Calculated properties

1. wurtzite Al0.75Sc0.25N with B on 8.33% of the cation sites, (0001) film at -1% biaxial strain, one quasi-random Al32Sc12B4N48 cell: r2SCAN+rVV10 CN_eff(Al) 4.0, mean interatomic distance from Al to its bonded neighbors 1.890 Å, CN_eff(B) 2.9, mean interatomic distance from B to its bonded neighbors 1.505 Å, CN_eff(Sc) 3.9, mean interatomic distance from Sc to its bonded neighbors 2.063 Å
2. 4H-SiC (P63mc), N interstitial defect: DFT (r2SCAN) N–C nearest-neighbour bond length for charge 0 1.38 Å, N–C nearest-neighbour bond length for charge -1 1.43 Å
3. amorphous In-Ga-Zn oxide (In:Ga:Zn = 5:1:3), O atom (bonded to 3 In; 3.58 Å from the defect) at interstitial H (charge -1; as a hydroxyl; nearest metals Zn at 2.7 Å, In at 2.8 Å, In at 2.8 Å, In at 2.8 Å and Zn at 2.9 Å): DFT (r2SCAN) (remark: such values missed their lab check; a learned potential made the glass; it may ionize in a larger cell; metals trap two of the electrons, and in HSE06 such forms are almost never as stable as charge +1; includes a lasting rearrangement of the glass) ¹⁷O quadrupole coupling constant (C_Q) 4.82 MHz, electric-field-gradient (EFG) asymmetry η 0.42
4. clean rutile TiO2(110) surface, reaction Ti(CH3COO)4* + 4 H* (on O) → Ti vacancy holding 4 H + Ti(CH3COO)4(g) at a top Ti atom (originally bonded to 5 O), A = 1.15 nm² per surface cell: RPBE//r2SCAN+rVV10 (remark: not checked against measurements; a state may be metastable; crowded by its periodic images; sensitive to the slab's thickness) E_des of the etch product -0.08 eV
5. aqueous Si-Sn scission with HF as the etching species (SiH2(OH)-SnH3 cluster for SiGeSn), extra explicit waters: 3, etchant: 1 M, mechanism: associative: DLPNO-CCSD(T)/CBS//B3LYP-D4 plus ωB97M-V/SMD solvation (remark: this method missed its lab check) relative Gibbs energy of the post-reaction complex (25 °C, separated reactants as zero) -77.2 kJ/mol
6. InP (F-43m), constant hydrostatic P = −2 GPa, tension ∥ [111], other σij relaxed, σ and ε referenced to the state under P alone: DFT (r2SCAN) volumetric strain at a tensile strain of 15% 11.7 %, volumetric strain at a tensile strain of 16.2% 13.0 %, volumetric strain at a tensile strain of 17.5% 14.4 %
7. dissociation of adsorbed NH2N into adsorbed NHN and H on W(110): optB88-vdW//rev-vdW-DF2 (remark: the same calculation in rev-vdW-DF2 missed its lab check) reaction barrier measured from the adsorbed reactant 1.17 eV
8. TiCl4 on a free-standing WSe2 monolayer, 0.66 intact molecules per nm²: rev-vdW-DF2//r2SCAN+rVV10 (remark: not checked against measurements) binding energy to the surface (negative if bound) -0.39 eV
9. gas-phase reaction FeBr2 → FeBr + Br: ωB97M-V//PBE0-D3(BJ) (remark: unsure, as CCSD(T) disagrees; a ground state's spin is unsure) bond dissociation energy at 298 K (as an enthalpy) 381.6 kJ/mol, reaction free energy at 298 K and 1 bar 344 kJ/mol, reaction free energy at 500 K and 1 bar 318 kJ/mol, reaction free energy at 700 K and 1 bar 291 kJ/mol
10. amorphous In-Ga-Zn-O (In:Ga:Zn = 2:1:2), O atom (neighbours Ga at 1.81 Å (which has 4 O), In at 2.11 Å (5 O), In at 2.16 Å (5 O); 2.63 Å from the defect) at interstitial H (charge -1; as H on metal; nearest metals In at 1.8 Å, In at 2.0 Å, In at 3.0 Å, Ga at 3.0 Å and Zn at 3.2 Å): LAK on r2SCAN geometries (remark: such values missed their lab check; a learned potential made the glass; usually not the lowest form at this charge) ¹⁷O quadrupole coupling constant (C_Q) 3.81 MHz, electric-field-gradient (EFG) asymmetry η 0.51
11. hydroxylated (-111) face of monoclinic-phase HfO2 with singly coordinated OH at 2.3 nm⁻² and bridging OH at 2.3 nm⁻², band of the O-H stretch of weakly hydrogen-bonded OH bonded to Hf (the lower in wavenumber of 2 such; one mode per cell) at the reacting site after the step O-H* + HfI4 → O-HfI3* + HI, A_cell = 1.3 nm²: DFT-PBEsol (remark: not checked against measurements; the product may have lower forms) IR band intensity per simulation cell (electric field along the surface normal) 30 km/mol
12. gaseous PtMe(cod), name: (1,5-cyclooctadiene)(methyl)platinum: ωB97M-V//ωB97X-D3(BJ) cation relaxation energy (E_relaxed − E_neutral geometry) -0.38 eV, energy of the rearranged anion minimum relative to the vertically formed anion -0.76 eV
13. β-Si3N4(0001) surface terminated with 6.0 NH2 and 6.0 NH per nm², band of the bend of NH bonded to two Si (the higher in wavenumber of 2 such; one mode per cell) at the reacting site before the step N-H* + SiMe3Cl → N-SiMe2Cl* + CH4, A_cell = 1.5 nm²: DFT-PBEsol (remark: such values missed their lab check in r2SCAN+rVV10) harmonic wavenumber 1186 cm^-1
14. 5-atom Mo cluster adsorbed on Si(111) whose top Si atoms each carry one CH3, lowest-energy isomer identified, without surface reaction: DFT-PBEsol (remark: the same calculation in r2SCAN+rVV10 missed its lab check; an atom lies within the surface; may include a change of the surface itself; includes the cost of raising sunken adatoms to the surface; rests on an intact structure that is metastable against reacting with the surface) energy required to detach a single atom from the cluster onto the bare surface as an isolated adatom 1.69 eV
15. elementary step HCOOH* + O* → HCOO* + OH* on Mo(110): harmonic transition-state theory on optB88-vdW//rev-vdW-DF2 (remark: the same calculation in rev-vdW-DF2 missed its lab check on barriers) log10 of the forward rate constant in s⁻¹ at 200 °C, per site at unit coverages 10.4, log10 of the forward rate constant in s⁻¹ at 300 °C, per site at unit coverages 10.8, log10 of the forward rate constant in s⁻¹ at 400 °C, per site at unit coverages 11.1, log10 kb (s⁻¹ per site, unit coverages) at 300 °C 10.7
16. amorphous RuSi, melt-quenched, atoms at rest: r2SCAN + Kubo-Greenwood on PBEsol geometries (remark: this method missed its lab check on glasses; the true value may be far higher, owing to localization; a learned potential made the glass) ρ0 407 uOhm cm
17. gas-phase dissociative electron attachment e⁻ + GeCl3(OtBu) → GeCl3⁻ + OtBu: r2SCAN-D4//ωB97X-D3(BJ) (remark: not checked against measurements) thermodynamic threshold (T = 0 K) -0.29 eV
18. process PdCl(g) + e⁻ → Pd(g) + Cl⁺(g) + 2e⁻: PBE0-D3(BJ)//ωB97X-D3(BJ) (remark: not checked against measurements) thermodynamic threshold (T = 0 K) 15.95 eV
19. OH-terminated a-SiO2, 4.1 OH/nm², etch step (*O)3Si(OH) + HCl(g) → (*O)2SiCl(OH) + *OH (HCl breaking the Si-O back bond), one Si at the site coordinated before the step to O at 1.60, 1.63, 1.64 and 1.64 Å, 1.45 nm² simulation cell: r2SCAN+rVV10 (remark: this method missed its lab check on barriers; one patch of a glass that a learned potential made; one site of one small amorphous model; the surface is metastable, as it has a lower form) barrier height measured from the adsorbed state 1.37 eV, ETS − E_separated reactants 1.01 eV, reverse barrier 1.55 eV
20. O at the Σ3 (112)[1-10] symmetric tilt grain boundary in fcc Ir, one solute atom per 0.72 nm²: RPBE (remark: only its sign in r2SCAN was checked against measurements) effect of solute on work of separation, per solute atom, Rice-Wang (positive = cohesion-enhancing, negative = embrittling), without solute rearrangement to other surface sites -2.97 eV
21. gas-phase reaction Si(OMe)3(dmae) → Si(OMe)3 + dmae, dmae: 2-dimethylaminoethoxo: a collision-limit estimate on CCSD(T)//PBE0-D3(BJ) (remark: not checked against measurements) log10 of an upper bound on the high-pressure rate constant in s⁻¹ at 200 °C -37.6, log10 of an upper bound on the high-pressure rate constant in s⁻¹ at 300 °C -27.3, log10 of an upper bound on the high-pressure rate constant in s⁻¹ at 400 °C -20.1
22. gas-phase reaction Sb(OiPr)3 → SbH(OiPr)2 + Me2CO: r2SCAN-D4//PBE0-D3(BJ) (remark: not checked against measurements) ΔH_rxn at 298 K 107.6 kJ/mol
23. gaseous P(SH)⁻, anion of: (sulfanyl)phosphorus: ωB97M-V//ωB97X-D3(BJ) spin multiplicity of the ground state 2
24. Sn filling a single Rh vacancy 0.8 Å beneath the MnP-type RhSi(011) surface with Si termination, off-site relaxation of Sn, indices for a cell with b < a < c: r2SCAN+rVV10 on rescaled rev-vdW-DF2 geometries (remark: the same calculation in rev-vdW-DF2 missed its lab check on pure metals) formation energy of substitutional Sn on the Rh site (relative to bulk solid α-Sn and Rh) 1.52 eV